Computed values

Calculations on MgNi4O8 (space group R-3m) with r2SCAN+U yield a thermal-conductivity-weighted median phonon mean free path Λ50 at 600 K (Boltzmann transport, r2SCAN with Hubbard U) of 28.4 nm and a four-phonon contribution to the total scattering rate of heat-carrying phonons at 600 K (BTE, r2SCAN+U) of 6.4 %.